Computed values

Compound & Space group & Case & Functional & Result \\
\hline
1T-titanium diselenide & - & Si at the Ti position (Si(Ti)), 1 out of 9 & r2SCAN+rVV10 & substitution energy E_sub 3.22 eV \\
ZnMg₅Ge₃O₁₂ & P1 & - & rigid-ion Morse (force field) & Hill shear modulus 28.11 GPa; polycrystalline Young's modulus (Hill) 77.58 GPa; max. Γ phonon freq. (computed cell) 880.0 cm-1; formation energy referenced to the R3̄ phases of Zn₂GeO₄ and Mg₂GeO₄ 0.039 meV/atom; νH 0.380; isotropic aggregate VP 6.447 km s⁻¹ \\